Calculated properties

When a freestanding [111]-oriented nanowire, 1.31 nm in diameter, of scandium trialuminide [Pm-3m] (56 atoms/cell, cell formula Al42Sc14, 300 K, I ∥ wire axis) is calculated with r²SCAN (remark: not checked against measurements), the ballistic conductance is 3.38 G₀, the ballistic conductance per cross-sectional area is 0.194 ×10¹⁵ S/m², the ratio to the bulk's ballistic conductance per area is 0.355 and the ratio to the bulk's conductivity (at the same constant relaxation time) is 0.0999. We ran PBEsol + Boltzmann transport with a constant mean free path on FeScB4 [Pbam] (r²SCAN meta-GGA geometry, axes labelled b, a, c from longest to shortest) (remark: not checked against measurements) and found that its transverse orbital magnetoresistance Δρ/ρ (averaged over three axes, with field times mean free path at 100 T nm) is 1.5 %, its transverse orbital magnetoresistance Δρ/ρ (averaged over three axes, with field times mean free path at 1000 T nm) is 34 %, its longitudinal orbital magnetoresistance Δρ/ρ (averaged over three axes, with field times mean free path at 100 T nm) is 0.66 % and its longitudinal orbital magnetoresistance Δρ/ρ (averaged over three axes, with field times mean free path at 1000 T nm) is 9.4 %. When the reaction O-H* + MoO2Cl2 → O-MoO2Cl* + HCl at a full inhibitor layer of benzotriazole (bound by benzotriazole + OH* → C6H4N3* + H2O; 2.1 per nm²) on a-SiO2 with an OH site density of 4.1 sites/nm² (A = 1.45 nm², P = 10 Pa) is calculated with transition-state theory on rev-vdW-DF2//r2SCAN+rVV10 (remark: not checked against measurements; one patch of a glass that a learned potential made; the slab has a lower form; with estimated vibrations), the log10 of the net rate per site in s⁻¹, ignoring competing reactions (250 °C) is -3.5, the log10 of the net rate per site in s⁻¹, ignoring competing reactions (400 °C) is -2.8 and the log10 of the net rate per site in s⁻¹, ignoring competing reactions (550 °C) is -2.3. When C [Fd-3m] (in biaxial tension in (100), equal strains in the plane, free along its normal) is calculated with HSE06 on r2SCAN geometries (remark: on a coarse k-mesh that may miss the band edges), the band gap (at r2SCAN's highest stress) is 0.00 eV.